## rhombohedral CrWN<sub>2</sub> (R3m), spins up-up-down
DFT (PBEsol) results
density of electronic states g(E) within roughly 0.4 eV on either side of the Fermi level: 0.507 states/eV per atom
spin polarization ratio near the Fermi energy: -12.41 %
maximum local spin moment: 2.393 μB